First-principles data

At the r2SCAN+rVV10 level, WTiSe₃Te [P3m1, #156] shows a mean density of states in a window of roughly ±0.4 eV centred on EF of 0.357 states/eV per atom. According to PBEsol0, Sc₂CdO₄ [R3m, #160] (in the unit cell of Sc₂ZnO₄) has a calculated band-gap energy of 4.62 eV. At the rVV10 level, HfSnPtSe6 [R3] (remark: doubtful: the gap is so narrow that the bands may be inverted) shows a hole effective mass mh* harmonically averaged over directions of 0.337 m_0. At the DFT (PBEsol) level, Be₃Zn₂SeTe₄ [R3m, #160] (-2.25% strain along the [11-20] axis, no transverse cell relaxation) shows an average nearest-neighbor distance of 2.389 Å, a smallest first-neighbour distance of zinc of 2.440 Å and a longest Zn–X distance (X = first-shell neighbor) of 2.609 Å.